Calculated properties

## Y$_{8}$SiBi$_{3}$Te$_{4}$ (space group R$\bar{3}$m), neutral Y monovacancy (next to 2 Bi, 1 Si and 3 Te), supercell of 32 atoms
r2SCAN meta-GGA results
average outward displacement of the defect's nearest neighbors: -0.030 Å
maximum atomic displacement in the host lattice: 0.157 Å

## Mo$_{2}$Ta$_{3}$ (space group R$\bar{3}$m), neutral Mo monovacancy, supercell of 35 atoms
DFT (PBEsol) results
average DOS within approximately ±0.4 eV of the Fermi level: 0.753 states/eV per atom

## Al$_{5}$Zn$_{2}$Sr (space group Immm)
MACE-MPA-0 (machine-learned potential) results
volume: 19.2 Å³/atom

## ZrCoBC, (100) film, about 10 Å thick (on the ordered crystal's own axes), with Fe for the outermost Co
r2SCAN meta-GGA results
average DOS within approximately ±0.2 eV of the Fermi level: 0.401 states/eV per atom
spin polarization around the Fermi energy: -27.59 %
highest spin magnetic moment among all atomic sites: 2.664 μB

## Fe$_{4}$ULiP$_{4}$ (space group Cmmm), S-on-P substitution (site 1 of 2), 8.33% S substitution
HISS results
average DOS within approximately ±0.4 eV of the Fermi level: 0.286 states/eV per atom

## Al$_{2}$CuAg$_{2}$ (space group R3m), (11$\bar{2}$0) face, 8.6 Å thick film
WC results
remark: doubtful: it includes the strain energy of another functional's geometry
γ$_{surf}$: 1.32 J/m²

## AlGaSc$_{4}$N$_{2}$ (space group P$\bar{6}$m2)
HSE06 hybrid DFT results
average DOS within approximately ±0.2 eV of the Fermi level: 0.429 states/eV per atom

## MnCoLaSr$_{2}$O$_{7}$ (space group I4mm), neutral O monovacancy (next to 1 Co), supercell of 48 atoms
r2SCAN meta-GGA results
remark: doubtful
M$_{tot}$ per cell: 22.01 μB

## Zr$_{2}$Hf$_{3}$N$_{4}$ (space group C2/m)
HSE06 hybrid DFT results
E$_{form}$: -1.64 eV per atom

## Sc5NO5 (space group C2/m)
DFT (PBEsol) results
compression modulus: 180 GPa

## Ba2SrRuO6 (space group R-3), S substituting for O, 1 in 18
HSE06 hybrid DFT results
remark: not the ground state
average DOS within approximately ±0.4 eV of the Fermi level: 0.014 states/eV per atom
M$_{tot}$ per cell: 6 μB
highest spin magnetic moment among all atomic sites: 1.181 μB

## ordered Si$_{0.5}$Ge$_{0.5}$O$_{2}$ (space group Cmmm), (010) face, 6.1 Å thick film
DFT (PBEsol) results
ionization energy: 8.00 eV

## Mo$_{4}$WTi$_{5}$Ta$_{2}$ (space group I4/mmm)
r2SCAN meta-GGA results
average DOS within approximately ±0.4 eV of the Fermi level: 1.306 states/eV per atom

## Ni$_{12}$FeMn$_{3}$ (space group Cmmm), neutral Ni monovacancy (site 3 of 5), supercell of 32 atoms
r2SCAN meta-GGA results
average outward displacement of the defect's nearest neighbors: -0.012 Å
maximum atomic displacement in the host lattice: 0.091 Å

## Bi$_{3}$Sr$_{7}$O$_{2}$ (space group I4/mmm)
TM results
average DOS within approximately ±0.4 eV of the Fermi level: 0.445 states/eV per atom

## IrInO4 (space group I41md)
MACE-MPA-0 (machine-learned potential) results
lowest zone-centre optic mode frequency (negative when imaginary): 85.27 cm-1